DFT results

When Be3O4Sr (P6322) is calculated with r²SCANh, the calculated smallest direct band-gap energy Eg,dir is 5.80 eV and the D_calc is 3.67 g/cm3. We ran r²SCAN on D022 Al3Ta and found that its D_calc is 6.95 g/cm3, its cohesive energy (E_coh) is 5.05 eV per atom and its density of states at the Fermi level is 0.16 per eV per atom. In the lab, it shows a density of 7.02 g/cm³ (given as specific gravity) and a cohesive energy of 4.79 eV per atom (DO22, derived from heat of formation). We ran r²SCANh on Mo2O8ScTl (P-3m1) and found that its average volume per atom is 18 A^3/atom. We ran r²SCAN on Be2AlSbO6 (C2) and found that its average volume per atom is 9 A^3/atom. We ran r²SCAN+rVV10 on RbNi(SeH)Se (P21/m) (gap: HSE06, wavelength: 510, thickness: 500) and found that its calculated Kane energy at the minimum direct band gap is 0.00 eV. When ErZnAsO (P4/nmm) is calculated with HSE06 (remark: 4f levels left out), the calculated smallest direct band-gap energy Eg,dir is 1.77 eV. We ran r²SCAN on CoK2P2 (Cmcm) (remark: the magnetic order is undecided) and found that its highest magnetic moment on any atom is 1.12 μ_B, its μ_0M_s is 0.10 T, its magnitude of the spin polarization at the Fermi level is 100 % and its energy gain of the FM state over the most stable alternative spin configuration is 0.0 meV per magnetic atom. When calcite-type AlBO3 (R-3c) is calculated with the Bethe-Salpeter equation (on r²SCAN's bands), the lowest singlet exciton binding energy from the Bethe–Salpeter equation is 1.374 eV, the splitting between the lowest singlet and the lowest bright exciton is 674 meV, the energy of the first non-dark singlet exciton relative to the lowest singlet is 656 meV, the total oscillator strength of the first bright excitonic transition is 2.45 per nm³, the oscillator strength of the first bright exciton along its strongest polarization direction is 3.7 per nm³ and the singlet–triplet energy gap ΔEST is 250.6 meV.